According to r²SCAN+rVV10, VTa (space group R-3m) has a DOS near EF (about ±0.2 eV) of 1.638 states/eV per atom and an avg. Fermi velocity vF of 3.799 10⁵ m/s. According to LDA, V2AlC MAX phase has a DOS near EF (about ±0.2 eV) of 0.534 states/eV per atom. At the GGA-PBEsol level, ThAu2 (space group P6/mmm) (at 6 GPa) shows a DOS near EF (about ±0.2 eV) of 0.592 states/eV per atom and an avg. Fermi velocity vF of 5.092 10⁵ m/s. According to LDA, FeMnB (space group Fmmm) has a DOS near EF (about ±0.2 eV) of 1.357 states/eV per atom, a spin polarization near the Fermi level of 34.65 % and a largest atomic spin magnetic moment of 0.911 μ_B. According to GGA-PBEsol, Co2NiPt (space group I4/mmm) has a DOS near EF (about ±0.2 eV) of 1.112 states/eV per atom, an avg. Fermi velocity vF of 3.047 10⁵ m/s, a spin polarization near the Fermi level of -68.29 % and a largest atomic spin magnetic moment of 1.732 μ_B. At the GGA-PBEsol level, ordered Ta0.5Nb0.5C (space group P-6m2) (-1.2% biaxial strain in the (11-20) plane) shows a DOS near EF (about ±0.2 eV) of 0.822 states/eV per atom and an avg. Fermi velocity vF of 3.338 10⁵ m/s. According to r²SCAN, RhTe (space group P6_3mc) has a DOS near EF (about ±0.2 eV) of 0.581 states/eV per atom and an energy relative to the P63/mmc phase of 201.9 meV per atom. According to r²SCAN, TaNbVC2 (space group R3m) has a DOS near EF (about ±0.2 eV) of 0.366 states/eV per atom.